Calculated properties

Compound	Case	Method	Remark	out-of-plane IR intensity per cell [km/mol]
α-cristobalite SiO$_2$(101) surface with 4.9 single silanol groups per nm²	band of the Si-O stretch of OH bonded to Si (mixed with the wag of CH2 bonded to C and Ru; motion of the slab's own bonds; the higher in wavenumber of 2 such; one mode per cell) at the reacting site after the step O-H* + Ru(EtCp)(dmpd) → O-Ru(dmpd)* + EtCpH (dmpd = 2,4-dimethylpentadienyl), 1.6 nm² per periodic cell	rev-vdW-DF2	not checked against measurements; the product may have lower forms	1.5